Crystal & Symmetry & System & expt. & Theory & Remark & Result \\
\hline
Ga2AlPAs2 & Cm, #8 & - & - & HSE06@PBE & - & theoretical band gap 2.1 eV \\
Ge3Bi2Se3Te3 & C2/m & - & - & SevenNet-0 (machine-learned potential) & without LO-TO splitting & highest zone-center phonon frequency 183 cm-1 \\
ZrTi4N5 & R-3m, #166 & (10-10) biaxial strain, ε∥ = +1.6%, ε⊥ = 0 & - & PET-OMat-S (machine-learned potential) & - & energy relative to the unstrained cell 9.629 meV/atom; mean in-plane stress, positive in tension 9.207 GPa \\
SiGe & P3m1, #156 & [1-100], [0001] shear strain component = +0.75% & - & DFT-LDA & - & theoretical smallest direct gap 0.479 eV \\
VSi5C6 & P3m1, #156 & - & - & RPBE & - & density of states within about 0.4 eV of the Fermi level 0.163 states/eV per atom; spin polarisation near the Fermi level 38.95 %; largest spin moment on one atom 0.721 μB \\
Al3NPAs & P3m1 & - & - & MACE-MPA-0 (machine-learned potential) & without LO-TO splitting & highest zone-center phonon frequency 656 cm-1 \\
hexagonal diamond (C) & - & - & C (diamond, Fd-3m): Poisson's ratio = 0.069 (CVD diamond), Knoop hardness = 7000 kgf/mm² (298 K), longitudinal speed of sound = 18 km/s (293 K) & DFT (PBEsol) & - & elastic constant C13 18.19 GPa; elastic constant C33 1334 GPa; elastic constant C44 463.1 GPa; Poisson's ratio (Hill average) 0.075; Vickers hardness (empirical estimate) 80.54 GPa; longitudinal speed of sound in a polycrystal 18.10 km/s \\
HfZr3 & P6_3/mmc, #194 & (0001) in-plane biaxial strain of +0.8% & - & DFT (PBEsol) & - & volume 22 Å³/atom \\